Calculations on the gas-phase ligand exchange via proton transfer HfCl4 + (CH3)2NNH2 → Hf(CH3N(CH3)NH)Cl3 + HCl with transition-state theory with Eckart tunneling on ωB97M-V//ωB97X-D3(BJ) (remark: this method missed its lab check on rates) yield a log10(k∞/cm³ molecule⁻¹ s⁻¹) at 100 °C of -16.5, a log10(k∞/cm³ molecule⁻¹ s⁻¹) at 200 °C of -16.1, a log10(k∞/cm³ molecule⁻¹ s⁻¹) at 300 °C of -15.9 and a log10(k∞/cm³ molecule⁻¹ s⁻¹) at 400 °C of -15.6. Calculations on the gas-phase reaction Ru(acac)2(CO) + SiH3OH → RuH(OSiH3)(acac)2(CO) (second reactant: a molecular model of a lone silanol, in its smallest model; surface modeled: silica; acac: acetylacetonate) with transition-state theory with Eckart tunneling on PW6B95-D3(BJ)//ωB97X-D3(BJ) (remark: not checked against measurements) yield a log10(k∞/cm³ molecule⁻¹ s⁻¹) at 100 °C of -33.1, a log10(k∞/cm³ molecule⁻¹ s⁻¹) at 200 °C of -29.4, a log10(k∞/cm³ molecule⁻¹ s⁻¹) at 300 °C of -26.9 and a log10(k∞/cm³ molecule⁻¹ s⁻¹) at 400 °C of -25.1. With transition-state theory with Eckart tunneling on PW6B95-D3(BJ)//ωB97X-D3(BJ), we obtain for Sn(CH3)4 + SiHCl → Sn(SiHClCH3)(CH3)3 (insertion, gas phase) (remark: the same calculation in ωB97M-V missed its lab check on rates; may be far slower at low pressure) a log10(k∞/cm³ molecule⁻¹ s⁻¹) at 100 °C of -15.6, a log10(k∞/cm³ molecule⁻¹ s⁻¹) at 200 °C of -15.3, a log10(k∞/cm³ molecule⁻¹ s⁻¹) at 300 °C of -15.1 and a log10(k∞/cm³ molecule⁻¹ s⁻¹) at 400 °C of -14.9. With transition-state theory with Eckart tunneling on PW6B95-D3(BJ)//ωB97X-D3(BJ), we obtain for the gas-phase formation of InClF2 and SiCl3F from InF3 and SiCl4 via ligand exchange (remark: not checked against measurements; part of the path wasn't followed, so the barrier may be higher; overstated, as the saddle lies below the reactants) a log10(k∞/cm³ molecule⁻¹ s⁻¹) at 100 °C of -11.1, a log10(k∞/cm³ molecule⁻¹ s⁻¹) at 200 °C of -11.8, a log10(k∞/cm³ molecule⁻¹ s⁻¹) at 300 °C of -12.2 and a log10(k∞/cm³ molecule⁻¹ s⁻¹) at 400 °C of -12.5. Calculations on the gas-phase protolysis SiH(N(CH3)2)3 + PH3 → CH3N(CH3)Si(N(CH3)2)(PH2)N(CH3)CH3 + H2 with transition-state theory with Eckart tunneling on ωB97M-V//ωB97X-D3(BJ) (remark: this method missed its lab check on rates) yield a log10(k∞/cm³ molecule⁻¹ s⁻¹) at 100 °C of -49.1, a log10(k∞/cm³ molecule⁻¹ s⁻¹) at 200 °C of -41.8, a log10(k∞/cm³ molecule⁻¹ s⁻¹) at 300 °C of -36.9 and a log10(k∞/cm³ molecule⁻¹ s⁻¹) at 400 °C of -33.5. With transition-state theory with Eckart tunneling on ωB97M-V//ωB97X-D3(BJ), we obtain for the gas-phase formation of NbH3Cl2 and SiH3Cl from NbH2Cl3 and SiH4 via ligand exchange (remark: not checked against measurements; a lower saddle may exist) a log10(k∞/cm³ molecule⁻¹ s⁻¹) at 100 °C of -24.9, a log10(k∞/cm³ molecule⁻¹ s⁻¹) at 200 °C of -22.6, a log10(k∞/cm³ molecule⁻¹ s⁻¹) at 300 °C of -21.1 and a log10(k∞/cm³ molecule⁻¹ s⁻¹) at 400 °C of -20.0. Calculations on the gas-phase reaction CoCp(CO)2 + SiH(OSiH3)3 → CoH(CO)2 + Si(OSiH3)3(cyclo[CHCHCHCHCH]) (second reactant: a molecular model of a hydride; surface modeled: silica) with transition-state theory with Eckart tunneling on PW6B95-D3(BJ)//ωB97X-D3(BJ) (remark: not checked against measurements; needs a change of spin, so may be far slower; another path, which needs no crossing of spins, may set the rate) yield a log10 of the HPL rate coefficient (cm³ molecule⁻¹ s⁻¹) on the triplet PES at 100 °C of -34.6, a log10 of the HPL rate coefficient (cm³ molecule⁻¹ s⁻¹) on the triplet PES at 200 °C of -30.6, a log10 of the HPL rate coefficient (cm³ molecule⁻¹ s⁻¹) on the triplet PES at 300 °C of -27.9 and a log10 of the HPL rate coefficient (cm³ molecule⁻¹ s⁻¹) on the triplet PES at 400 °C of -25.9. With transition-state theory with Eckart tunneling on PBE0-D3(BJ)//ωB97X-D3(BJ), we obtain for the formation of Ru(CH2CHCHCH2)(C2H5)I(CO)2 from Ru(CH2CHCHCH2)(CO)2 and CH3CH2I by gas-phase oxidative addition (remark: the same calculation in ωB97M-V missed its lab check on rates; may be far slower at low pressure; backside and radical paths weren't searched) a log10(k∞/cm³ molecule⁻¹ s⁻¹) at 100 °C of -23.5, a log10(k∞/cm³ molecule⁻¹ s⁻¹) at 200 °C of -21.9, a log10(k∞/cm³ molecule⁻¹ s⁻¹) at 300 °C of -20.8 and a log10(k∞/cm³ molecule⁻¹ s⁻¹) at 400 °C of -20.1. Calculations on the gas-phase oxidative addition Ru(acac)2(CO) + CH3CH2I → Ru(C2H5)(acac)2I(CO) (acac: acetylacetonate) with transition-state theory with Eckart tunneling on r2SCAN-D4//ωB97X-D3(BJ) (remark: the same calculation in ωB97M-V missed its lab check on rates; part of the path wasn't followed, so the barrier may be higher; may be far slower at low pressure; backside and radical paths weren't searched) yield a log10(k∞/cm³ molecule⁻¹ s⁻¹) at 100 °C of -24.5, a log10(k∞/cm³ molecule⁻¹ s⁻¹) at 200 °C of -22.6, a log10(k∞/cm³ molecule⁻¹ s⁻¹) at 300 °C of -21.3 and a log10(k∞/cm³ molecule⁻¹ s⁻¹) at 400 °C of -20.4. Calculations on the gas-phase reaction Ta(N(CH3)2)5 + H2O2 → Ta(N(CH3)2)4(OOH) + HN(CH3)2 with transition-state theory with Eckart tunneling on ωB97M-V//ωB97X-D3(BJ) (remark: this method missed its lab check on rates; part of the path wasn't followed, so the barrier may be higher; overstated, as the saddle lies below the reactants) yield a log10(k∞/cm³ molecule⁻¹ s⁻¹) at 100 °C of -10.5, a log10(k∞/cm³ molecule⁻¹ s⁻¹) at 200 °C of -11.5, a log10(k∞/cm³ molecule⁻¹ s⁻¹) at 300 °C of -12.1 and a log10(k∞/cm³ molecule⁻¹ s⁻¹) at 400 °C of -12.5. With transition-state theory with Eckart tunneling on PW6B95-D3(BJ)//ωB97X-D3(BJ), we obtain for the gas-phase formation of WH3Cl3 and SiH3Cl from WH2Cl4 and SiH4 via ligand exchange (remark: not checked against measurements; a lower saddle may exist) a log10(k∞/cm³ molecule⁻¹ s⁻¹) at 100 °C of -17.8, a log10(k∞/cm³ molecule⁻¹ s⁻¹) at 200 °C of -17.0, a log10(k∞/cm³ molecule⁻¹ s⁻¹) at 300 °C of -16.5 and a log10(k∞/cm³ molecule⁻¹ s⁻¹) at 400 °C of -16.0. With transition-state theory with Eckart tunneling on ωB97M-V//ωB97X-D3(BJ), we obtain for the gas-phase protolysis Pt(MeCp)(CH3)2F + HF → Pt(MeCp)(CH3)F2 + CH4 (remark: this method missed its lab check on rates; part of the path wasn't followed, so the barrier may be higher) a log10(k∞/cm³ molecule⁻¹ s⁻¹) at 100 °C of -35.1, a log10(k∞/cm³ molecule⁻¹ s⁻¹) at 200 °C of -30.4, a log10(k∞/cm³ molecule⁻¹ s⁻¹) at 300 °C of -27.4 and a log10(k∞/cm³ molecule⁻¹ s⁻¹) at 400 °C of -25.2. Calculations on the gas-phase abstraction Ir(acac)3 + CH3 → Ir(CH3C(O)CHC(CH2)O)(acac)2 + CH4 (acac: acetylacetonate) with transition-state theory with Eckart tunneling on ωB97M-V//ωB97X-D3(BJ) (remark: not checked against measurements) yield a log10(k∞/cm³ molecule⁻¹ s⁻¹) at 100 °C of -17.8, a log10(k∞/cm³ molecule⁻¹ s⁻¹) at 200 °C of -16.9, a log10(k∞/cm³ molecule⁻¹ s⁻¹) at 300 °C of -16.2 and a log10(k∞/cm³ molecule⁻¹ s⁻¹) at 400 °C of -15.7. Calculations on the gas-phase silylation Cu(iPr-amd) + Si2Cl6 → Cu(SiCl3) + SiCl3N(C(CH3)(NCH(CH3)2))(CH(CH3)2) (iPr-amd: N,N'-diisopropylacetamidinate) with transition-state theory with Eckart tunneling on ωB97M-V//ωB97X-D3(BJ) (remark: not checked against measurements; in ωB97M-V at 300 °C it's limited by collisions, so only an upper bound; overstated, as the saddle lies below the reactants; the pair may be trapped as a complex) yield a log10(k∞/cm³ molecule⁻¹ s⁻¹) at 100 °C of -9.7, a log10(k∞/cm³ molecule⁻¹ s⁻¹) at 200 °C of -9.6, a log10(k∞/cm³ molecule⁻¹ s⁻¹) at 300 °C of -9.6 and a log10(k∞/cm³ molecule⁻¹ s⁻¹) at 400 °C of -9.6. With transition-state theory with Eckart tunneling on CCSD(T)//ωB97X-D3(BJ), we obtain for the gas-phase formation of Ga(CH3)2F and SiF3CH3 from Ga(CH3)3 and SiF4 via ligand exchange (remark: not checked against measurements; its basis overbinds saddles with such heavy atoms, so the barrier is probably too low) a log10(k∞/cm³ molecule⁻¹ s⁻¹) at 100 °C of -27.2, a log10(k∞/cm³ molecule⁻¹ s⁻¹) at 200 °C of -24.5, a log10(k∞/cm³ molecule⁻¹ s⁻¹) at 300 °C of -22.7 and a log10(k∞/cm³ molecule⁻¹ s⁻¹) at 400 °C of -21.4. With transition-state theory with Eckart tunneling on r2SCAN-D4//ωB97X-D3(BJ), we obtain for the gas-phase reaction (MeCp)PtMe3 + CH3SH → Pt(CH3S)(CH3)3 + MeCpH (MeCpH: 1-methylcyclopentadiene) (remark: the same calculation in ωB97M-V missed its lab check on rates; part of the path wasn't followed, so the barrier may be higher) a log10(k∞/cm³ molecule⁻¹ s⁻¹) at 100 °C of -17.6, a log10(k∞/cm³ molecule⁻¹ s⁻¹) at 200 °C of -16.7, a log10(k∞/cm³ molecule⁻¹ s⁻¹) at 300 °C of -16.4 and a log10(k∞/cm³ molecule⁻¹ s⁻¹) at 400 °C of -16.1. With transition-state theory with Eckart tunneling on r2SCAN-D4//ωB97X-D3(BJ), we obtain for the gas-phase protolysis Ni(CH2CHCH2)Cp + H2O2 → Ni(OOH)Cp + CH3CHCH2 (remark: the same calculation in ωB97M-V missed its lab check on rates; needs a change of spin, so may be far slower; another path, which needs no crossing of spins, may set the rate) a log10 of the HPL rate coefficient (cm³ molecule⁻¹ s⁻¹) on the triplet PES at 100 °C of -22.6, a log10 of the HPL rate coefficient (cm³ molecule⁻¹ s⁻¹) on the triplet PES at 200 °C of -20.6, a log10 of the HPL rate coefficient (cm³ molecule⁻¹ s⁻¹) on the triplet PES at 300 °C of -19.2 and a log10 of the HPL rate coefficient (cm³ molecule⁻¹ s⁻¹) on the triplet PES at 400 °C of -18.3. With transition-state theory with Eckart tunneling on r2SCAN-D4//ωB97X-D3(BJ), we obtain for the Al(C2H4)(C2H5)2 + NH3 abstraction channel of the gas-phase Al(C2H5)3 + NH2 reaction (remark: in ωB97M-V at 300 °C it's limited by collisions, so only an upper bound; overstated, as the saddle lies below the reactants) a log10(k∞/cm³ molecule⁻¹ s⁻¹) at 100 °C of -9.2, a log10(k∞/cm³ molecule⁻¹ s⁻¹) at 200 °C of -9.2, a log10(k∞/cm³ molecule⁻¹ s⁻¹) at 300 °C of -9.1 and a log10(k∞/cm³ molecule⁻¹ s⁻¹) at 400 °C of -9.1. With transition-state theory with Eckart tunneling on r2SCAN-D4//ωB97X-D3(BJ), we obtain for the gas-phase oxidative addition Mo(EtCp)2 + H2O → MoH(EtCp)2(OH) (remark: the same calculation in ωB97M-V missed its lab check on rates; needs a change of spin, so may be far slower; another path, which needs no crossing of spins, may set the rate; may be far slower at low pressure) a base-10 logarithm of the bimolecular rate constant in cm³ molecule⁻¹ s⁻¹ for the singlet path at 100 °C in the high-pressure limit of -19.1, a base-10 logarithm of the bimolecular rate constant in cm³ molecule⁻¹ s⁻¹ for the singlet path at 200 °C in the high-pressure limit of -18.2, a base-10 logarithm of the bimolecular rate constant in cm³ molecule⁻¹ s⁻¹ for the singlet path at 300 °C in the high-pressure limit of -17.6 and a base-10 logarithm of the bimolecular rate constant in cm³ molecule⁻¹ s⁻¹ for the singlet path at 400 °C in the high-pressure limit of -17.1. Calculations on MoO2Cl2 + GeH2 → MoO2(GeH2Cl)Cl (insertion, gas phase) with transition-state theory with Eckart tunneling on ωB97M-V//ωB97X-D3(BJ) (remark: this method missed its lab check on rates; in ωB97M-V at 300 °C it's limited by collisions, so only an upper bound; overstated, as the saddle lies below the reactants; may be far slower at low pressure) yield a log10(k∞/cm³ molecule⁻¹ s⁻¹) at 100 °C of -9.5, a log10(k∞/cm³ molecule⁻¹ s⁻¹) at 200 °C of -9.5, a log10(k∞/cm³ molecule⁻¹ s⁻¹) at 300 °C of -9.4 and a log10(k∞/cm³ molecule⁻¹ s⁻¹) at 400 °C of -9.4. With transition-state theory with Eckart tunneling on PBE0-D3(BJ)//ωB97X-D3(BJ), we obtain for the gas-phase protolysis Pt(acac)2 + CH3CH(CH3)OH → Pt(CH3CH(CH3)O)(acac) + Hacac (Hacac: acetylacetone (enol), acac: acetylacetonate) (remark: the same calculation in ωB97M-V missed its lab check on rates) a log10(k∞/cm³ molecule⁻¹ s⁻¹) at 100 °C of -29.9, a log10(k∞/cm³ molecule⁻¹ s⁻¹) at 200 °C of -26.5, a log10(k∞/cm³ molecule⁻¹ s⁻¹) at 300 °C of -24.5 and a log10(k∞/cm³ molecule⁻¹ s⁻¹) at 400 °C of -23.1. Calculations on the O-transfer channel of the gas-phase NiCl2 + N2O reaction leading to NiOCl2 + N2 with transition-state theory with Eckart tunneling on ωB97M-V//ωB97X-D3(BJ) (remark: this method missed its lab check on rates; needs a change of spin, so may be far slower; a path in another spin may be far faster; a far lower saddle may exist) yield a log10 of the rate constant in cm³ molecule⁻¹ s⁻¹ (100 °C, quintet path, high-pressure limit) of -47.9, a log10 of the rate constant in cm³ molecule⁻¹ s⁻¹ (200 °C, quintet path, high-pressure limit) of -40.0, a log10 of the rate constant in cm³ molecule⁻¹ s⁻¹ (300 °C, quintet path, high-pressure limit) of -34.9 and a log10 of the rate constant in cm³ molecule⁻¹ s⁻¹ (400 °C, quintet path, high-pressure limit) of -31.2. Calculations on the gas-phase formation of SiBr2(CH3)2 and Al(CH3)2Br from SiBr3CH3 and Al(CH3)3 via ligand exchange with transition-state theory with Eckart tunneling on r2SCAN-D4//ωB97X-D3(BJ) (remark: not checked against measurements) yield a log10(k∞/cm³ molecule⁻¹ s⁻¹) at 100 °C of -27.1, a log10(k∞/cm³ molecule⁻¹ s⁻¹) at 200 °C of -24.7, a log10(k∞/cm³ molecule⁻¹ s⁻¹) at 300 °C of -23.1 and a log10(k∞/cm³ molecule⁻¹ s⁻¹) at 400 °C of -21.9. With transition-state theory with Eckart tunneling on ωB97M-V//ωB97X-D3(BJ), we obtain for the gas-phase oxygen transfer Ir(C2H4)(acac) + N2O → IrO(C2H4)(acac) + N2 (acac: acetylacetonate) (remark: this method missed its lab check on rates; spin-contaminated; needs a change of spin, so may be far slower; strong spin-orbit coupling is left out; a far lower saddle may exist) a base-10 logarithm of the bimolecular rate constant in cm³ molecule⁻¹ s⁻¹ for the singlet path at 100 °C in the high-pressure limit of -14.1, a base-10 logarithm of the bimolecular rate constant in cm³ molecule⁻¹ s⁻¹ for the singlet path at 200 °C in the high-pressure limit of -14.0, a base-10 logarithm of the bimolecular rate constant in cm³ molecule⁻¹ s⁻¹ for the singlet path at 300 °C in the high-pressure limit of -13.9 and a base-10 logarithm of the bimolecular rate constant in cm³ molecule⁻¹ s⁻¹ for the singlet path at 400 °C in the high-pressure limit of -13.8. Calculations on the gas-phase oxidative addition RuCl4 + HI → RuHCl4I with transition-state theory with Eckart tunneling on ωB97M-V//ωB97X-D3(BJ) (remark: this method missed its lab check on rates; a ground state's spin is unsure; spin-contaminated; needs a change of spin, so may be far slower; a far lower saddle may exist; may be far slower at low pressure; a path in another spin may be far faster) yield a log10 of the HPL rate coefficient (cm³ molecule⁻¹ s⁻¹) on the triplet PES at 100 °C of -32.7, a log10 of the HPL rate coefficient (cm³ molecule⁻¹ s⁻¹) on the triplet PES at 200 °C of -28.3, a log10 of the HPL rate coefficient (cm³ molecule⁻¹ s⁻¹) on the triplet PES at 300 °C of -25.5 and a log10 of the HPL rate coefficient (cm³ molecule⁻¹ s⁻¹) on the triplet PES at 400 °C of -23.4. With transition-state theory with Eckart tunneling on PBE0-D3(BJ)//ωB97X-D3(BJ), we obtain for the gas-phase ligand exchange Ti(CH3)2Cp2 + BH3 → TiH(CH3)Cp2 + BH2CH3 (remark: not checked against measurements; overstated, as the saddle lies below the reactants) a log10(k∞/cm³ molecule⁻¹ s⁻¹) at 100 °C of -12.5, a log10(k∞/cm³ molecule⁻¹ s⁻¹) at 200 °C of -12.8, a log10(k∞/cm³ molecule⁻¹ s⁻¹) at 300 °C of -12.9 and a log10(k∞/cm³ molecule⁻¹ s⁻¹) at 400 °C of -13.0. With transition-state theory with Eckart tunneling on PBE0-D3(BJ)//ωB97X-D3(BJ), we obtain for the gas-phase protolysis Al(CH3CH(CH3)O)(CH3)2 + CH3C(O)OH → Al(CH3CH(CH3)O)(CH3C(O)O)(CH3) + CH4 (remark: the same calculation in ωB97M-V missed its lab check on rates; overstated, as the saddle lies below the reactants) a log10(k∞/cm³ molecule⁻¹ s⁻¹) at 100 °C of -9.5, a log10(k∞/cm³ molecule⁻¹ s⁻¹) at 200 °C of -9.4, a log10(k∞/cm³ molecule⁻¹ s⁻¹) at 300 °C of -9.6 and a log10(k∞/cm³ molecule⁻¹ s⁻¹) at 400 °C of -10.3. Calculations on the gas-phase abstraction Ti(N(CH3)2)2Cl2 + H → Ti(N(CH3)2)2Cl + HCl with transition-state theory with Eckart tunneling on PBE0-D3(BJ)//ωB97X-D3(BJ) (remark: not checked against measurements; a lower saddle may exist) yield a log10(k∞/cm³ molecule⁻¹ s⁻¹) at 100 °C of -14.9, a log10(k∞/cm³ molecule⁻¹ s⁻¹) at 200 °C of -14.1, a log10(k∞/cm³ molecule⁻¹ s⁻¹) at 300 °C of -13.6 and a log10(k∞/cm³ molecule⁻¹ s⁻¹) at 400 °C of -13.2. With transition-state theory with Eckart tunneling on PBE0-D3(BJ)//ωB97X-D3(BJ), we obtain for the gas-phase oxidative addition Cu(acac) + H2O → CuH(acac)(OH) (acac: acetylacetonate) (remark: the same calculation in ωB97M-V missed its lab check on rates; in ωB97M-V at 300 °C it's limited by the product's own Gibbs energy, so only an upper bound; a species has a lower, rearranged form; may be far slower at low pressure) a log10(k∞/cm³ molecule⁻¹ s⁻¹) at 100 °C of -27.3, a log10(k∞/cm³ molecule⁻¹ s⁻¹) at 200 °C of -24.3, a log10(k∞/cm³ molecule⁻¹ s⁻¹) at 300 °C of -22.4 and a log10(k∞/cm³ molecule⁻¹ s⁻¹) at 400 °C of -21.0. With transition-state theory with Eckart tunneling on r2SCAN-D4//ωB97X-D3(BJ), we obtain for the gas-phase protolysis Cu(dmap)2 + N2H4 → Cu(NH2NH)(dmap) + Hdmap (Hdmap: 1-dimethylamino-2-propanol, dmap: 1-dimethylamino-2-propoxide) (remark: the same calculation in ωB97M-V missed its lab check on rates) a log10(k∞/cm³ molecule⁻¹ s⁻¹) at 100 °C of -19.5, a log10(k∞/cm³ molecule⁻¹ s⁻¹) at 200 °C of -17.9, a log10(k∞/cm³ molecule⁻¹ s⁻¹) at 300 °C of -17.3 and a log10(k∞/cm³ molecule⁻¹ s⁻¹) at 400 °C of -16.9. Calculations on the protonolysis reaction SiCl(CH3)(OH)2(g) + H2O(g) → SiCl(OH)3(g) + CH4(g) with transition-state theory with Eckart tunneling on PW6B95-D3(BJ)//ωB97X-D3(BJ) (remark: the same calculation in ωB97M-V missed its lab check on rates; a lower saddle may exist) yield a log10(k∞/cm³ molecule⁻¹ s⁻¹) at 100 °C of -36.6, a log10(k∞/cm³ molecule⁻¹ s⁻¹) at 200 °C of -32.1, a log10(k∞/cm³ molecule⁻¹ s⁻¹) at 300 °C of -29.1 and a log10(k∞/cm³ molecule⁻¹ s⁻¹) at 400 °C of -27.0. Calculations on the gas-phase oxidative addition WCp2 + Cl2 → WCp2Cl2 with transition-state theory with Eckart tunneling on ωB97M-V//ωB97X-D3(BJ) (remark: this method missed its lab check on rates; needs a change of spin, so may be far slower; overstated, as the saddle lies below the reactants; may be far slower at low pressure; strong spin-orbit coupling is left out) yield a log10 of the HPL rate coefficient (cm³ molecule⁻¹ s⁻¹) on the triplet PES at 100 °C of -11.3, a log10 of the HPL rate coefficient (cm³ molecule⁻¹ s⁻¹) on the triplet PES at 200 °C of -11.5, a log10 of the HPL rate coefficient (cm³ molecule⁻¹ s⁻¹) on the triplet PES at 300 °C of -11.7 and a log10 of the HPL rate coefficient (cm³ molecule⁻¹ s⁻¹) on the triplet PES at 400 °C of -11.8.